First-principles data

AlGa5Mg6 in #71, (001) surface, t_film = 19.2 Å
functional: r²SCAN
avg. NN distance rNN: 2.865 angstrom
slab thickness between the outermost nuclei: 17.41 angstrom
minimum atomic pair distance r_min: 2.819 angstrom

TlAsSe3 in P21, (100) surface, 14.3 Å film
functional: GGA-PBEsol
avg. NN distance rNN: 2.525 angstrom
slab thickness between the outermost nuclei: 13.23 angstrom
minimum atomic pair distance r_min: 2.326 angstrom

Sc3GeTe2 in C2/c, (010) surface, 18.1 Å film
functional: r²SCAN
avg. NN distance rNN: 2.773 angstrom
slab thickness between the outermost nuclei: 16.83 angstrom
minimum atomic pair distance r_min: 2.646 angstrom

CaCoSb2, (101)-oriented film, about 8 Å thick, orientation given in the ordered crystal's axes, with phosphorus in place of the outermost antimony
functional: GGA-PBEsol
avg. NN distance rNN: 2.543 angstrom
thickness t measured between outermost atomic centres: 6.111 angstrom
substituent–host nearest-neighbor distance in the film: 2.144 angstrom

ZrPd2Cu, (100) film, about 8 Å thick ({110} on the underlying tetragonal axes), with Ni for the outermost Cu
functional: GGA-PBEsol
avg. NN distance rNN: 2.679 angstrom
thickness t measured between outermost atomic centres: 5.861 angstrom
substituent–host nearest-neighbor distance in the film: 2.613 angstrom

Al2Ga2Yb in #139, (100) surface, t_film = 6.2 Å
functional: r²SCAN
avg. NN distance rNN: 2.667 angstrom
slab thickness between the outermost nuclei: 4.476 angstrom
minimum atomic pair distance r_min: 2.478 angstrom

As2Cs3Na2Rb in #156, (11-20) surface, t_film = 13.5 Å
functional: r²SCAN
avg. NN distance rNN: 3.256 angstrom
slab thickness between the outermost nuclei: 12.21 angstrom
minimum atomic pair distance r_min: 2.851 angstrom

S4SnV in #74, (110) surface, t_film = 4.9 Å
functional: r²SCAN
avg. NN distance rNN: 2.276 angstrom
slab thickness between the outermost nuclei: 3.195 angstrom
minimum atomic pair distance r_min: 2.191 angstrom

F6K2NaRh in #225, (110) surface, t_film = 11.8 Å
functional: HSE
avg. NN distance rNN: 2.148 angstrom
slab thickness between the outermost nuclei: 11.35 angstrom
minimum atomic pair distance r_min: 1.937 angstrom

Au2CaMg4 in #136, (001) surface, t_film = 6.7 Å
functional: r²SCAN
avg. NN distance rNN: 2.765 angstrom
slab thickness between the outermost nuclei: 4.388 angstrom
minimum atomic pair distance r_min: 2.667 angstrom

Zr2Sn, (100) film, about 8 Å thick, with Pb for the outermost Sn
functional: GGA-PBEsol
avg. NN distance rNN: 2.925 angstrom
thickness t measured between outermost atomic centres: 6.687 angstrom
substituent–host nearest-neighbor distance in the film: 3.011 angstrom

FeNi4Pt3 in #71, (010) surface, t_film = 9.4 Å
functional: r²SCAN
avg. NN distance rNN: 2.536 angstrom
slab thickness between the outermost nuclei: 7.694 angstrom
minimum atomic pair distance r_min: 2.477 angstrom

Fe10Si, (100)-oriented film, thickness of about 10 Å, with substitution of the outermost Fe by Ru
functional: GGA-PBEsol
avg. NN distance rNN: 2.390 angstrom
thickness t measured between outermost atomic centres: 9.545 angstrom
substituent–host nearest-neighbor distance in the film: 2.376 angstrom

Al3Mo5 in #140, (001) surface, t_film = 11.1 Å
functional: r²SCAN
avg. NN distance rNN: 2.558 angstrom
slab thickness between the outermost nuclei: 9.505 angstrom
minimum atomic pair distance r_min: 2.491 angstrom

HfO2 in P42/nmc, (100) surface, 3.6 Å film
functional: r²SCAN
remark: doubtful: the cells may differ in a second way, such as a distortion that only some of them made, so their differences needn't come from the stated change
avg. NN distance rNN: 1.977 angstrom
slab thickness between the outermost nuclei: 1.870 angstrom
minimum atomic pair distance r_min: 1.977 angstrom

Ru2Ni3Cu2 in R3m, (11-20) surface, 3.9 Å film
functional: GGA-PBEsol
avg. NN distance rNN: 2.372 angstrom
slab thickness between the outermost nuclei: 2.435 angstrom
minimum atomic pair distance r_min: 2.224 angstrom